First-principles data

V_O + 2 H near the a-Al2O3/a-InGaZnO4 interface, at a depth of 1.2 Å in amorphous Al2O3 from interface 1
functional: HISS
remark: one site in one model; includes a wider rearrangement of the stack; a lower structure may be missing; the passivant doesn't stay bonded at the defect; its depth differs with its charge; not checked against measurements
binding energy of 2 H relative to free atoms (positive = bound), in charge state +2 before and after: 4.59 eV
E_b relative to 2 free H atoms (positive if bound), E_F at the CBM of a-InGaZnO4: 4.59 eV

defect complex V_O + 2 H near the heterointerface of a monoclinic HfO2(001) film on amorphous SiO2, defect depth 0.5 Å from interface 2, host m-HfO2
functional: HISS
remark: one site in one model; includes a wider rearrangement of the stack; not checked against measurements
binding energy of 2 H relative to free atoms (positive = bound), in charge state +1 before and after: 5.08 eV
binding energy of 2 H relative to free atoms (positive = bound), in charge state 0 before and after: 6.70 eV
binding energy (positive if bound) relative to 2 free H atoms (Fermi level at the CBM of monoclinic HfO2): 6.05 eV

regular Si-Si bond with added 2 H near the interface of SiO2 on Si(001) (model 2), z = 1.9 Å into Si, with z = 0 at interface 1
functional: HSE06 hybrid DFT
remark: one site in one model; the defect moves or rebonds away from this site; not checked against measurements
binding energy of 2 H relative to free atoms (positive = bound), in charge state 0 before and after: 4.61 eV
binding energy (positive if bound) relative to 2 free H atoms (Fermi level at the VBM of Si): 4.61 eV
binding energy (positive if bound) relative to 2 free H atoms (Fermi level at mid-gap of Si): 4.61 eV
binding energy (positive if bound) relative to 2 free H atoms (Fermi level at the CBM of Si): 4.61 eV

O vacancy with added 2 H near the interface of amorphous SiO2 on amorphous InGaZnO4 (model 2), at a depth of 1.8 Å in amorphous SiO2 from interface 2
functional: HSE06 hybrid DFT
remark: one site in one model; not checked against measurements
binding energy of 2 H relative to free atoms (positive = bound), in charge state +2 before and after: 4.97 eV
binding energy of 2 H relative to free atoms (positive = bound), in charge state +1 before and after: 4.00 eV
binding energy of 2 H relative to free atoms (positive = bound), in charge state 0 before and after: 4.63 eV
E_b relative to 2 free H atoms (positive if bound), E_F at the CBM of a-InGaZnO4: 4.97 eV

V_O + 2 H near the a-Al2O3/a-InGaZn4O7 interface, at a depth of 1.9 Å in amorphous Al2O3 from interface 1
functional: r2SCAN meta-GGA
remark: one site in one model; a lower structure may be missing; the passivant doesn't stay bonded at the defect; its depth differs with its charge; not checked against measurements
binding energy of 2 H relative to free atoms (positive = bound), with the Fermi level at the valence band maximum of amorphous InGaZn4O7: 7.44 eV
binding energy against dissociation into 2 free H atoms (positive = bound), at E_F = E_V + E_g/2 of amorphous InGaZn4O7: 6.12 eV
E_b relative to 2 free H atoms (positive if bound), E_F at the CBM of a-InGaZn4O7: 4.80 eV

O vacancy with 2 added H atoms near the amorphous Al2O3/bixbyite In2O3(001) interface, at a depth of 1.9 Å in amorphous Al2O3 from interface 1
functional: r2SCAN meta-GGA
remark: one site in one model; includes a wider rearrangement of the stack; a lower structure may be missing; the passivant doesn't stay bonded at the defect; not checked against measurements
binding energy (positive if bound) relative to 2 free H atoms (Fermi level at the VBM of bixbyite In2O3): 8.25 eV
binding energy (positive if bound) relative to 2 free H atoms (Fermi level at mid-gap of bixbyite In2O3): 6.58 eV
binding energy (positive if bound) relative to 2 free H atoms (Fermi level at the CBM of bixbyite In2O3): 4.92 eV

V_O + 2 H near the a-HfO2/a-InGaZn4O7 interface, at a depth of 5.4 Å in amorphous HfO2 from interface 1
functional: HSE06 hybrid DFT
remark: one site in one model; the defect moves or rebonds away from this site; a lower structure may be missing; the passivant doesn't stay bonded at the defect; not checked against measurements
binding energy of 2 H relative to free atoms (positive = bound), with the Fermi level at the valence band maximum of amorphous InGaZn4O7: 10.33 eV
binding energy against dissociation into 2 free H atoms (positive = bound), at E_F = E_V + E_g/2 of amorphous InGaZn4O7: 7.86 eV
E_b relative to 2 free H atoms (positive if bound), E_F at the CBM of a-InGaZn4O7: 5.38 eV

V_O + 2 H near the a-HfO2/a-In3GaZn2O8 interface, at a depth of 0.5 Å in amorphous In3GaZn2O8 from interface 2
functional: HISS
remark: one site in one model; the defect moves or rebonds away from this site; a lower structure may be missing; not checked against measurements
binding energy of 2 H relative to free atoms (positive = bound), in charge state +2 before and after: 4.54 eV
E_b relative to 2 free H atoms (positive if bound), E_F at the CBM of a-In3GaZn2O8: 4.54 eV